Calculated properties

With HISS, we obtain for the V_CH complex close to the SiO₂-on-polar-4H-SiC interface (3.8 Å deep in 4H-SiC, interface 1, Si-face (0001) 4H-SiC/SiO₂) (remark: one site in one model; the passivant doesn't stay bonded at the defect; the same calculation in HSE06 missed its lab check) a thermodynamic charge-state transition energy (0/-1) measured from the valence band top of 4H-SiC of 2.69 eV.